Te4As3PSe2 (No. 8) by B1WC (remark: doubtful: it includes the strain energy of another functional's geometry) -> energy relative to the composition-weighted average of Te2As2Se and Te2P2Se in their R-3m forms 3.904 meV/atom
Te2AsPSe (No. 12) by SCAN+rVV10 (remark: doubtful: the cell and its end members may not have kept one structure) -> energy relative to the composition-weighted average of Te2As2Se and Te2P2Se in their R-3m forms 3.474 meV/atom